Calculated properties

With rev-vdW-DF2, we obtain for CH3CH2C* → CH3CHC* + H* on the Mo/Si-terminated (110) surface of tetragonal MoSi2 (remark: not checked against measurements) a reaction energy (each species adsorbed separately) of 0.33 eV.
With RPBE//rev-vdW-DF2, we obtain for the reaction AlH(hfac)* → Al(hfac)* + H* on Ir(111) (hfac: hexafluoroacetylacetonate) (remark: this method puts whole depositions too far uphill; a bond is so stretched that an adsorbate may be little more than its pieces) a reaction energy (each species adsorbed separately) of 0.10 eV.
Calculations on the reaction benzotriazole → C6H5N3* (with its ring open) on bare TiN(100) (1.16 nm² cell) with r²SCAN+rVV10 (remark: not checked against measurements) yield a reaction energy (from the separated reactants to the adsorbed products) of -2.18 eV.
With RPBE//rev-vdW-DF2, we obtain for the reaction AlH2(Me-amd)* → AlH(Me-amd)* + H* on Al/Ni-terminated NiAl(110) (Me-amd: N,N'-dimethylacetamidinate) (remark: this method puts whole depositions too far uphill) a reaction energy (each species adsorbed separately) of -0.15 eV.